Simulation summary

Formula; Space group; Case; Functional; Remark; Result
Hf3Zr3In; P63/m; neutral Hf vacancy, 28-atom cell; HSE06; -; density of states within about 0.4 eV of the Fermi level 0.689 states/eV per atom
hexagonal Ti3Sn; -; manganese on the tin site (MnSn), 25% Mn; r2SCAN; doubtful: the cells may be in different spin or electronic states, so their differences needn't come from the stated change; density of states within about 0.4 eV of the Fermi level 0.952 states/eV per atom
Cu2NiAsS4; I-42m; (100) surface, 10.4 Å film; PBEsol; -; surface energy 0.59 J/m²
NiSi; Pmmn; (1 0 0) surface plane, 4.4 Å film; PBEsol; -; surface energy 1.77 J/m²
BaPtSi3; I4mm; Pd substituting for Pt, 1 in 5; r2SCAN; -; substitution energy 0.72 eV
ordered NbTe1.5Se1.5; Pm; -; rev-vdW-DF2; -; volume 24.3 Å³ per atom
GaBNP; -; sheet; PBEsol; -; electron affinity 4.09 eV
AuAg4In; Cmmm; (1 0 0) surface plane, 4.1 Å film; BEEF-vdW; -; theoretical band gap 0.00 eV
YNiCuSi2; I-4m2; (100) surface, 11.8 Å film; r2SCAN-L; -; work function 4.19 eV
Co2AgSn4; R-3m; (10-11) surface plane, 7.1 Å film; PBEsol; -; work function 4.35 eV
MgNi5; Cmmm; (100) surface, 10.7 Å film; SOGGA; -; "density of states within about 0.2 eV of the Fermi level 1.467 states/eV per atom; spin polarisation near the Fermi level -67.48 %; largest spin moment on one atom 0.634 μB"
Mg2Ir2Si; C2/m; gold on the iridium site (AuIr), 1 in 12; PET-MAD-S 1.6 (machine-learned potential); -; substitution energy 0.97 eV
MoRh4; I4/m; -; SevenNet-l3i5 (machine-learned potential); -; bulk modulus 255 GPa
CsK2Cl3; Immm; -; HSE12; -; mean electron effective mass 0.44 electron masses
MgCdZn2TeSe3; Pm; -; HSE06; -; formation energy -0.86 eV per atom
Cu5S4; I-42m; neutral copper-site vacancy (VCu) (site 2 of 3), 36-atom cell, Cu-rich; optPBE-vdW; doubtful: it includes the strain energy of another functional's geometry; formation energy 1.05 eV